Task: estimate the r2SCAN result for UMnB4 [Pbam, no. 55].
Answer: volume 9.9 Å³ per atom

Task: estimate the PBE result for LiAu4 [I4/m].
Answer: volume 17.2 Å³ per atom